First-principles data

β-Si3N4(0001) with 6.0 NH2 and 6.0 NH per nm², surface N atom (bonded to H and Si, and to Ge of the adsorbate; accepting an H bond from N; 0.1 Å below the adsorbate-free surface's top heavy atom) beside intact adsorbed GeCl4, coverage 0.67 per nm²
functional: PBEsol ΔSCF on r2SCAN+rVV10 geometries
remark: its lab check passed, but had no case like this; a bond of the surface opens
N 1s core-level binding energy (CLBE, from the surface's pre-adsorption vacuum level, aligned to one measured peak): 401.40 eV
N 1s BE shift from the substrate signal: 0.85 eV